Calculated properties

formula  space group  case  method  result
Ni$_{2}$LaSi$_{2}$(112) slab  I4/mmm  no spin  r2SCAN meta-GGA  surface energy 1.43 J/m2
Ge$_{2}$O$_{3}$  R$\bar{3}$  -  r2SCAN meta-GGA  density 4.62 g/cm³; cohesive energy 4.81 eV/atom
BeCO3  P3121  (01-12) surface  band alignment in G0W0 (on r2SCAN's bands)  ionisation energy by G0W0 at the most stable face 10.37 eV; electron affinity by G0W0 at the most stable face 0.30 eV
BaHg3ZnTe5  P213  -  r2SCAN meta-GGA  computed least direct gap 0.81 eV